CO adsorbed on the clean adatom–rest-atom reconstructed Si(111)-(2×2) surface (coverage 0.65 × 10¹⁴ cm⁻², molecular state) was studied in r²SCAN+rVV10 (remark: at best metastable, as a reacted form is lower in r2SCAN+rVV10), where its deformation energy of the surface equals 0.09 eV, its deformation energy of the adsorbate equals 0.01 eV, its interaction energy of the deformed adsorbate and surface equals -0.34 eV, its nonlocal dispersion term of the adsorption energy equals -0.07 eV, its zero-point energy change on adsorption equals 0.05 eV and its highest harmonic wavenumber of the adsorbate equals 2062 cm-1.
Within r²SCAN+rVV10, SiMe3Cl adsorbed on α-quartz SiO2(0001) with 9.7 F per nm² (coverage 0.70 × 10¹⁴ cm⁻², molecular state) is found to have a deformation energy of the surface of 0.02 eV, a deformation energy of the adsorbate of 0.01 eV, an interaction energy of the deformed adsorbate and surface of -0.36 eV and a nonlocal dispersion term of the adsorption energy of -0.24 eV.
pyridine adsorbed on Ge(111), with one Cl on each top Ge atom (coverage 0.80 × 10¹⁴ cm⁻², molecular state) was studied in r²SCAN+rVV10, where its deformation energy of the surface equals 0.00 eV, its deformation energy of the adsorbate equals 0.00 eV, its interaction energy of the deformed adsorbate and surface equals -0.31 eV and its nonlocal dispersion term of the adsorption energy equals -0.21 eV.
SiMe3(NHSiMe3) adsorbed on aminated monoclinic HfO2(001), with 3.8 bridging NH2 and 3.8 bridging OH per nm² (coverage 0.95 × 10¹⁴ cm⁻², molecular state) was studied in r²SCAN+rVV10 (remark: the surface is metastable, as it has a lower form), where its deformation energy of the surface equals 0.02 eV, its deformation energy of the adsorbate equals 0.05 eV, its interaction energy of the deformed adsorbate and surface equals -1.01 eV and its nonlocal dispersion term of the adsorption energy equals -0.61 eV.